Computed values

Within r2SCAN+U, titanous sulfate (Ti2(SO4)3) [P-1] is found to have an average second-order on-site IFC of Ti atoms of 291 N/m, an average second-order on-site IFC of S atoms of 1239 N/m and an average second-order on-site IFC of O atoms of 375 N/m.

copper(II) tantalate (CuTa2O6) [P-1] was studied in DFT-r2SCAN, where its average second-order on-site IFC of Cu atoms equals 187 N/m, its average second-order on-site IFC of Ta atoms equals 607 N/m and its average second-order on-site IFC of O atoms equals 257 N/m.

Within r2SCAN+rVV10, rubidium samarium selenide (RbSmSe2) [R-3m] is found to have an average second-order on-site IFC of Rb atoms of 36 N/m, an average second-order on-site IFC of Sm atoms of 114 N/m and an average second-order on-site IFC of Se atoms of 83 N/m.

Within r2SCAN+U, CsVOF3 [Pbam] is found to have an average second-order on-site IFC of Cs atoms of 33 N/m, an average second-order on-site IFC of V atoms of 554 N/m, an average second-order on-site IFC of O atoms of 276 N/m and an average second-order on-site IFC of F atoms of 121 N/m.

Within DFT-r2SCAN, zirconium iron germanide (ZrFe6Ge6) [P6/mmm] is found to have an average second-order on-site IFC of Zr atoms of 155 N/m, an average second-order on-site IFC of Fe atoms of 169 N/m and an average second-order on-site IFC of Ge atoms of 137 N/m.

Within DFT-r2SCAN, intermetallic CoNi7 [Fm-3m] is found to have an average second-order on-site IFC of Co atoms of 168 N/m and an average second-order on-site IFC of Ni atoms of 167 N/m.

cesium magnesium chloride (CsMgCl3) [P6_3/mmc] was studied in r2SCAN+rVV10, where its average second-order on-site IFC of Cs atoms equals 25 N/m, its average second-order on-site IFC of Mg atoms equals 104 N/m and its average second-order on-site IFC of Cl atoms equals 63 N/m.

Within r2SCAN+rVV10, ordered Cs0.5Rb0.5Te0.5Se0.5 [P3m1] is found to have an average second-order on-site IFC of Cs atoms of 25 N/m, an average second-order on-site IFC of Rb atoms of 31 N/m, an average second-order on-site IFC of Te atoms of 68 N/m and an average second-order on-site IFC of Se atoms of 66 N/m.

Cr3Se3S [Cm] was studied in DFT-r2SCAN, where its average second-order on-site IFC of Cr atoms equals 135 N/m, its average second-order on-site IFC of Se atoms equals 116 N/m and its average second-order on-site IFC of S atoms equals 128 N/m.

B2 rubidium fluoride was studied in DFT-r2SCAN, where its average second-order on-site IFC of Rb atoms equals 48 N/m and its average second-order on-site IFC of F atoms equals 34 N/m.

indium monosulfide (InS) [R3m] was studied in r2SCAN+rVV10, where its average second-order on-site IFC of In atoms equals 141 N/m and its average second-order on-site IFC of S atoms equals 126 N/m.

lithium samarium germanide (Li4Sm3Ge4) [Immm] was studied in DFT-r2SCAN, where its average second-order on-site IFC of Li atoms equals 60 N/m, its average second-order on-site IFC of Sm atoms equals 98 N/m and its average second-order on-site IFC of Ge atoms equals 94 N/m.